Computed values

RPBE predicts that the (122) surface plane of Mn7Ni2Al7 in Pmm2, #25 (slab: large) has a H adsorption energy (RPBE) of -0.64 eV, a N adsorption energy (RPBE) of -0.63 eV and a RPBE adsorption energy difference E_ads(H) − E_ads(N) of -0.01 eV.

r2SCAN, from the Fermi surface predicts that ReRh in Pmma, #51 has a mean plasma energy ħω_p of 5.83 eV.

r2SCAN+rVV10 gives gadolinium oxide in P6_3mc, #186 (remark: the magnetic order is undecided) a total magnetic moment per atom of 0.0 Bohr magnetons per atom.

r2SCAN+rVV10 predicts that Cs6SnO in C2/m, #12 has a density of 3.36 g/cm3, a decomposition energy ΔE_d (compound minus competing phases) of 41 meV per atom, a crystal binding energy relative to isolated atoms of 1.91 eV atom⁻¹ and a density of states at the Fermi level of 0.18 per eV per atom.